| Compound | Symmetry | System | Functional | Remark | Result |
|---|---|---|---|---|---|
| TbRu2Si2 | I4/mmm | - | r2SCAN | - | temperature coefficient of resistivity at 300 K 0.38 % per K; ρ(77 K) 2.2 micro-ohm cm; 8 nm wire resistivity at 300 K along the best of three axes 21 micro-ohm cm; current-weighted MFP at 300 K 9.3 nm; Drude lifetime τD at T = 300 K 14 fs; electronic thermal conductivity κe at 300 K estimated using the Wiedemann-Franz law 49 W m⁻¹ K⁻¹ |
| Aurivillius-phase Bi₂W₂O₉ | Pbcn, orthorhombic | - | r2SCAN | - | NLO coefficient d_powder 0.00 pm/V; largest nonlinear optical coefficient d with fundamental and second harmonic polarised in the same direction 0.00 pm/V |
| rhombohedral Ca₃NbO₆ | R-3, rhombohedral | - | r2SCAN | - | net magnetization 0.10 Bohr magnetons per atom |
| orthorhombic ErSCl | Pmmn, orthorhombic | p-type carriers | r²SCAN with spin–orbit coupling | - | max. power factor/τ (Seebeck magnitude ≥ 100 μV/K, T = 300 K) 8.1 ×10¹⁰ W/(m K² s) |
| BaAgBi | P63/mmc | holes | r²SCAN with spin–orbit coupling | The undoped crystal's own electrons and holes change the coefficient by 10 μV/K or more up to 10¹⁹ per cm³ at 300 K, up to 10¹⁹ at 600 K and up to 10²⁰ at 900 K, and the second set's often at heavier doping and lower temperature too. Those values, of which some even have their sign reversed, hang on the overlap, and on giving electrons and holes the same relaxation time. r2SCAN can close a real gap | 600 K Seebeck coefficient when doped to 1e+18 carriers per cubic centimeter -43 μV K⁻¹; 600 K Seebeck coefficient when doped to 1e+19 carriers per cubic centimeter -12 μV K⁻¹; 600 K Seebeck coefficient when doped to 1e+20 carriers per cubic centimeter 70 μV K⁻¹ |
| hexagonal Zr₅AlSn₃ | P6₃/mcm, hexagonal | - | r2SCAN | - | Tc (μ* = 0.10) 1.5 K; Tc (μ* = 0.16) 0.39 K |
| trigonal Li₂BaMg(PO₄)₂ | P-3, trigonal | T = 300 K | r2SCAN | - | frequency at 50% cumulative lattice thermal conductivity for 100 nm grains 69 cm-1; frequency at 90% cumulative lattice thermal conductivity for 100 nm grains 282 cm-1 |
| monoclinic Fe₂V(PO₄)₃ | C2/c, monoclinic | T = 300 K | r²SCAN+U | - | frequency at 50% cumulative lattice thermal conductivity for 100 nm grains 110 cm-1; frequency at 90% cumulative lattice thermal conductivity for 100 nm grains 325 cm-1 |
| rhombohedral BiAsTeSe₂ | R3m, rhombohedral | - | r²SCAN+rVV10 | - | cell volume per atom 27.8 A^3/atom |
| cubic ordered CdTe₀.₈₇₅Se₀.₁₂₅ | F-43m, cubic | negative charge carriers (e⁻) | r²SCAN with spin–orbit coupling | - | 900 K Seebeck coefficient when doped to 1e+18 carriers per cubic centimeter -343 μV K⁻¹; 900 K Seebeck coefficient when doped to 1e+19 carriers per cubic centimeter -173 μV K⁻¹; 900 K Seebeck coefficient when doped to 1e+20 carriers per cubic centimeter -65 μV K⁻¹ |
| orthorhombic BiTa₂O₆F | Imma, orthorhombic | p-type carriers | HSE06 with spin–orbit coupling | - | 600 K Seebeck coefficient when doped to 1e+18 carriers per cubic centimeter 824 μV K⁻¹; 600 K Seebeck coefficient when doped to 1e+19 carriers per cubic centimeter 626 μV K⁻¹; 600 K Seebeck coefficient when doped to 1e+20 carriers per cubic centimeter 428 μV K⁻¹; 600 K Seebeck coefficient when doped to 1e+21 carriers per cubic centimeter 229 μV K⁻¹ |
| hexagonal SrCuP | P6₃/mmc, hexagonal | p-type carriers | r²SCAN with spin–orbit coupling | The undoped crystal's own electrons and holes change the coefficient by 10 μV/K or more up to 10²⁰ per cm³ at 300 K, up to 10²⁰ at 600 K and up to 10²⁰ at 900 K, and the second set's often at heavier doping and lower temperature too. Those values hang on the overlap, and on giving electrons and holes the same relaxation time. r2SCAN can close a real gap. HSE06 gives these bands a gap of 0.35 eV | 300 K Seebeck coefficient when doped to 1e+18 carriers per cubic centimeter 3 μV K⁻¹; 300 K Seebeck coefficient when doped to 1e+19 carriers per cubic centimeter 9 μV K⁻¹; 300 K Seebeck coefficient when doped to 1e+20 carriers per cubic centimeter 51 μV K⁻¹; 300 K Seebeck coefficient when doped to 1e+21 carriers per cubic centimeter 21 μV K⁻¹ |
| NaCl-type calcium monoselenide | - | T = 600 K | r²SCAN+rVV10 | - | frequency at 50% cumulative lattice thermal conductivity for 100 nm grains 100 cm-1; frequency at 90% cumulative lattice thermal conductivity for 100 nm grains 142 cm-1 |
| vasilite (Pd₁₆S₇) | - | - | r2SCAN | - | αV/3 at 300 K 12.3 10⁻⁶/K; mean CLTE, 300 K to 1000 K 13.0 10⁻⁶/K; αL (full QHA, 300 K) 13.5 10⁻⁶/K; electronic thermal expansion coefficient αel 0.1 10⁻⁶/K; Gruneisen constant at 300 K 2.11; thermal pressure coefficient γV at 300 K 5.2 MPa/K |
| NaCaSiO3(OH) | P21 | - | r2SCAN | - | √⟨u_a²⟩ of Na at 298 K 0.111 Å; root-mean-square displacement of sodium atoms along b at 298 K 0.108 Å; rms thermal displacement of Na atoms parallel to c at 298 K 0.167 Å; √⟨u_a²⟩ of Ca at 298 K 0.085 Å; root-mean-square displacement of calcium atoms along b at 298 K 0.076 Å; rms thermal displacement of Ca atoms parallel to c at 298 K 0.083 Å |
| tetragonal Ba₂SeO₅ | I4mm, tetragonal | - | r2SCAN | - | vibrational Helmholtz energy A_vib at 50 K 59 meV per atom; vibrational Helmholtz energy A_vib at 100 K 56 meV per atom; vibrational Helmholtz energy A_vib at 200 K 41 meV per atom; vibrational Helmholtz energy A_vib at 298 K 19 meV per atom; vibrational Helmholtz energy A_vib at 600 K -88 meV per atom; vibrational Helmholtz energy A_vib at 1000 K -284 meV per atom |
| trigonal ZnIrAsO₆ | P-31c, trigonal | T = 600 K | r2SCAN | - | phonon thermal conductivity in the a direction inside one 100 nm grain 3.3 W m⁻¹ K⁻¹; κL ∥ b (within one 100 nm grain) 3.3 W m⁻¹ K⁻¹; lattice contribution to the thermal conductivity along c within one grain of size 100 nm 1.7 W m⁻¹ K⁻¹ |
| hexagonal Cu₆GeMoS₈ | P6₃mc, hexagonal | T = 600 K | r2SCAN | - | lattice thermal conductivity along the a axis 3.0 W m⁻¹ K⁻¹; b-axis lattice thermal conductivity 3.0 W m⁻¹ K⁻¹; lattice thermal conductivity along the c axis 2.6 W m⁻¹ K⁻¹ |
| triclinic BaMo(BO₃)₂ | P-1, triclinic | - | r²SCAN+U | - | mean force-constant self-term for Ba 81 N/m; mean force-constant self-term for Mo 474 N/m; mean force-constant self-term for B 606 N/m; mean force-constant self-term for O 322 N/m |
| Al2GeTe | I-42d | at 600 K | r²SCAN+rVV10 | - | lattice thermal conductivity along the a axis 11 W m⁻¹ K⁻¹; b-axis lattice thermal conductivity 11 W m⁻¹ K⁻¹; lattice thermal conductivity along the c axis 9.9 W m⁻¹ K⁻¹ |
| orthorhombic CsSmSiS₄ | P2₁2₁2₁, orthorhombic | T = 300 K | r²SCAN+rVV10 | - | phonon thermal conductivity in the a direction inside one 100 nm grain 0.76 W m⁻¹ K⁻¹; κL ∥ b (within one 100 nm grain) 1.3 W m⁻¹ K⁻¹; lattice contribution to the thermal conductivity along c within one grain of size 100 nm 0.42 W m⁻¹ K⁻¹ |
| monoclinic GdNbO₄ (gadolinium orthoniobate) | P2/c, monoclinic | T = 300 K | r2SCAN | - | frequency at which the normalised accumulated lattice thermal conductivity reaches 50% 67 cm-1; frequency at which the normalised accumulated lattice thermal conductivity reaches 90% 262 cm-1 |
| tetragonal Cu₂HgO₄ | I4₁/amd, tetragonal | - | r2SCAN | - | E above hull 40 meV per atom; atomization energy per atom 3.32 eV per atom; ρ_calc 7.47 g/cm3; formation enthalpy with spin-orbit coupling -0.523 eV per atom |
| rhombohedral PdPt₄S₈ | R-3m, rhombohedral | T = 600 K | r2SCAN | - | 100 × F_cubic/F_harmonic at classical thermal displacements 22; percent 4-phonon contribution to τ⁻¹ of heat-carrying phonons 26; tunnelling contribution as a percentage of thermal conductivity 24 |